DFT results

H at an interstitial site in low-density amorphous InGaZnO4, ρ = 5.53 g cm⁻³, 168-atom supercell, sample 4, EF at the CBM, referenced to ½H2 by HISS (remark: a learned potential made the glass; the activation energy is too high, to judge by measurements; corrected for the glass's own relaxation) => lowest formation energy plus long-range migration barrier (charge +1) 0.65 eV